First-principles data

Calculations on the (Al_Sn + Ga_Sn) complex in tetragonal rutile tin(IV) oxide (charge -1, spin 1/2, about Cs symmetry, nucleus: Sn with 6 O at 2.04 to 2.11 Å, 3.6 Å from the atom with the most spin) with DD-PBE0 on HSE06 geometries (remark: the isotropic part lacks core polarization) yield an isotropic component of the tin-119 hyperfine tensor of 13.8 MHz and a ¹¹⁹Sn dipolar hyperfine coupling T (A∥ = a_iso + 2T) of -0.50 MHz.